Calculated properties

compound	symmetry	functional	K_0 [GPa]
MgCu2SiS3Se	Cm	GGA-PBEsol	80
HfV3Si2C6	P3m1	GGA-PBEsol	200
ScCuOS	P4/nmm, no. 129	GGA-PBEsol	111
Zr4B2SnGe	P-6m2	PET-MAD-S 1.6 (machine-learned potential)	103
CsKRb2Mg4As4	I4mm, no. 107	HSE06	23
Ga5AlN2As4	P3m1, no. 156	GGA-PBEsol	83
Be2CdZn3Se6	P3m1	GGA-PBEsol	65
Sr2ZrAlO6	Fm-3m	MACE-MPA-0 (machine-learned potential)	145